DFT results

uncoated rutile-phase SnO2(110), ordered monolayer of the carboxylic acid C12H22O2 (R-COOH → RCOO* + H*, R = undec-10-enyl, H* on a surface anion) by rev-vdW-DF2 (remark: this kind of calculation missed its lab check; sensitive to the slab's thickness; at one density or more, not every molecule is bonded to the surface; at one density or more, protons moved, so the layer isn't quite the equation's product) -> SAM packing density with the lowest energy per adsorbate (2.33 vs 3.11 vs 4.66) 2.33 molecules/nm²
uncoated AlN(10-10) substrate, ordered monolayer of the thiol C4H10S (R-SH → RS* + H*, R = butyl, H* on a surface anion) by rev-vdW-DF2 (remark: this kind of calculation missed its lab check) -> SAM packing density with the lowest energy per adsorbate (2.59 vs 3.24 vs 4.32) 3.24 molecules/nm²
bare Nb(110) substrate, ordered monolayer of the carboxylic acid C19H38O2 (R-COOH → RCOO* + ½ H2, R = octadecyl) by r2SCAN+rVV10 on rev-vdW-DF2 geometries (remark: this kind of calculation missed its lab check; at one density or more, a carboxylate has bent over, and binds through its carbon too) -> SAM packing density with the lowest energy per adsorbate (3.72 vs 4.34 vs 5.21) 3.72 molecules/nm²
bare Ir(111), ordered monolayer of the alkyne C20H38 (R-C≡CH → RCC* + ½ H2, R = octadecyl) by rev-vdW-DF2 (remark: this kind of calculation missed its lab check) -> SAM packing density with the lowest energy per adsorbate (3.93 vs 4.49 vs 5.24) 3.93 molecules/nm²
bare Pt(111) substrate, ordered monolayer of the thiol C11H24OS (R-SH → RS* + ½ H2, R = 11-hydroxyundecyl) by BEEF-vdW on rev-vdW-DF2 geometries (remark: this kind of calculation missed its lab check) -> SAM packing density with the lowest energy per adsorbate (3.75 vs 4.28 vs 5) 3.75 molecules/nm²
bare anatase TiO2(101), ordered monolayer of the phosphonic acid C6H6F9O3P (R-PO(OH)2 → RPO3H* + H*, R = 1H,1H,2H,2H-perfluorohexyl, H* on a surface anion) by optB88-vdW on rev-vdW-DF2 geometries (remark: this kind of calculation missed its lab check) -> SAM packing density with the lowest energy per adsorbate (2.07 vs 2.58 vs 3.45) 2.58 molecules/nm²
bare Al(111) substrate, ordered monolayer of the phosphonic acid C11H26NO3P (R-PO(OH)2 → RPO3H* + ½ H2, R = 11-aminoundecyl) by r2SCAN+rVV10 on rev-vdW-DF2 geometries (remark: this kind of calculation missed its lab check) -> SAM packing density with the lowest energy per adsorbate (3.63 vs 4.15 vs 4.84) 4.84 molecules/nm²
bare Ag(111) substrate, ordered monolayer of the alcohol C4H10O (R-OH → RO* + ½ H2, R = butyl) by optB88-vdW on rev-vdW-DF2 geometries (remark: this kind of calculation missed its lab check) -> SAM packing density with the lowest energy per adsorbate (3.97 vs 4.63 vs 5.56) 4.63 molecules/nm²
uncoated TiN(100) substrate, ordered monolayer of the sulfonic acid C8H18O3S (R-SO3H → RSO3* + ½ H2, R = octyl) by r2SCAN+rVV10 on rev-vdW-DF2 geometries (remark: this kind of calculation missed its lab check) -> SAM packing density with the lowest energy per adsorbate (3.2 vs 3.74 vs 4.48) 3.20 molecules/nm²
Si(111), with one OH on each top Si atom, ordered monolayer of the aminosilane C16H37NSi (O-H* + R-SiMe2(NMe2) → O-SiMe2R* + HNMe2, R = dodecyl) by r2SCAN+rVV10 on rev-vdW-DF2 geometries (remark: this kind of calculation missed its lab check; at one density or more, includes a rearrangement of the surface) -> SAM packing density with the lowest energy per adsorbate (2.23 vs 2.61 vs 3.13) 2.61 molecules/nm²
clean wurtzite ZnO(10-10), ordered monolayer of the phosphonic acid C11H26NO3P (R-PO(OH)2 → RPO3H* + H*, R = 11-aminoundecyl, H* on a surface anion) by optB88-vdW on rev-vdW-DF2 geometries (remark: this kind of calculation missed its lab check; at one density or more, a proton has passed between the heads, so the equation gives their average form; at one density or more, protons moved, so the layer isn't quite the equation's product) -> SAM packing density with the lowest energy per adsorbate (2.39 vs 2.98 vs 3.98) 2.98 molecules/nm²
bare Ni(111) substrate, ordered monolayer of the phosphonic acid C6H7O3P (R-PO(OH)2 → RPO3H* + ½ H2, R = phenyl) by BEEF-vdW on rev-vdW-DF2 geometries (remark: this kind of calculation missed its lab check) -> SAM packing density with the lowest energy per adsorbate (3.21 vs 3.85 vs 4.81) 3.85 molecules/nm²
bare Rh(111) substrate, ordered monolayer of the sulfonic acid C18H38O3S (R-SO3H → RSO3* + ½ H2, R = octadecyl) by BEEF-vdW on rev-vdW-DF2 geometries (remark: this kind of calculation missed its lab check) -> SAM packing density with the lowest energy per adsorbate (3.22 vs 4.02 vs 4.6) 3.22 molecules/nm²
4H-SiC(0001), with one OH on each top Si atom, ordered monolayer of the aminosilane C15H36N2Si (O-H* + R-SiMe2(NMe2) → O-SiMe2R* + HNMe2, R = 11-aminoundecyl) by BEEF-vdW on rev-vdW-DF2 geometries (remark: this kind of calculation missed its lab check; on the hexagonally stacked one of this polytype's two terraces) -> SAM packing density with the lowest energy per adsorbate (2.04 vs 2.44 vs 3.05) 2.04 molecules/nm²
bare tetragonal SrTiO3(001), SrO-ended, ordered monolayer of the alcohol C18H38O (R-OH → RO* + H*, R = octadecyl, H* on a surface anion) by BEEF-vdW on rev-vdW-DF2 geometries (remark: this kind of calculation missed its lab check) -> surface density that minimises the energy per molecule, of the two values 3.3 and 4.95 3.30 molecules/nm²
bare Au(111), ordered monolayer of the amine C18H39N (R-NH2 → RNH2*, R = octadecyl) by optB88-vdW on rev-vdW-DF2 geometries (remark: this kind of calculation missed its lab check; without the herringbone reconstruction; at one density or more, not every molecule is bonded to the surface) -> SAM packing density with the lowest energy per adsorbate (3.92 vs 4.58 vs 5.49) 5.49 molecules/nm²
bare Ru(0001), ordered monolayer of the phosphonic acid C7H9O3P (R-PO(OH)2 → RPO3H* + ½ H2, R = benzyl) by rev-vdW-DF2 (remark: this kind of calculation missed its lab check) -> SAM packing density with the lowest energy per adsorbate (3.17 vs 3.97 vs 4.54) 3.97 molecules/nm²
hydroxylated monoclinic HfO2(-111), with 2.3 terminal OH and 2.3 bridging OH per nm², ordered monolayer of the silanetriol C8H20O3Si (O-H* + R-Si(OH)3 → O-Si(OH)2R* + H2O, R = octyl) by rev-vdW-DF2 (remark: this kind of calculation missed its lab check; the silanes aren't cross-linked; at one density or more, protons moved, so the layer isn't quite the equation's product; at one density or more, includes a rearrangement of the surface) -> surface density that minimises the energy per molecule, of the two values 2.29 and 4.58 2.29 molecules/nm²
uncoated NiAl(110) substrate, ordered monolayer of the sulfonic acid C8H18O3S (R-SO3H → RSO3* + ½ H2, R = octyl) by rev-vdW-DF2 (remark: this kind of calculation missed its lab check) -> surface density that minimises the energy per molecule, of the two values 3.46 and 4.33 3.46 molecules/nm²
uncoated RuAl(110) substrate, ordered monolayer of the amine C8H19N (R-NH2 → RNH2*, R = octyl) by optB88-vdW on rev-vdW-DF2 geometries (remark: this kind of calculation missed its lab check; r2SCAN+rVV10's magnetism here may be an artefact) -> SAM packing density with the lowest energy per adsorbate (3.19 vs 3.99 vs 5.32) 3.19 molecules/nm²
uncoated MgO(100) substrate, ordered monolayer of the amine C12H27N (R-NH2 → RNH2*, R = dodecyl) by r2SCAN+rVV10 on rev-vdW-DF2 geometries (remark: this kind of calculation missed its lab check) -> SAM packing density with the lowest energy per adsorbate (3.25 vs 3.79 vs 4.55) 4.55 molecules/nm²
ZrO2(001) (monoclinic, clean surface), ordered monolayer of the alcohol C8H18O (R-OH → RO* + H*, R = octyl, H* on a surface anion) by rev-vdW-DF2 (remark: this kind of calculation missed its lab check) -> surface density that minimises the energy per molecule, of the two values 2.48 and 3.73 2.48 molecules/nm²
uncoated ZrN(100) substrate, ordered monolayer of the carboxylic acid C11H5F17O2 (R-COOH → RCOO* + ½ H2, R = 1H,1H,2H,2H-perfluorodecyl) by BEEF-vdW on rev-vdW-DF2 geometries (remark: this kind of calculation missed its lab check) -> SAM packing density with the lowest energy per adsorbate (2.73 vs 3.18 vs 3.82) 3.18 molecules/nm²
bare CoSi2(111), ending in a Si-Co-Si trilayer, ordered monolayer of the carboxylic acid C9H18O2 (R-COOH → RCOO* + ½ H2, R = octyl) by r2SCAN+rVV10 on rev-vdW-DF2 geometries (remark: this kind of calculation missed its lab check; at one density or more, includes a rearrangement of the surface) -> SAM packing density with the lowest energy per adsorbate (3.28 vs 4.1 vs 5.47) 4.10 molecules/nm²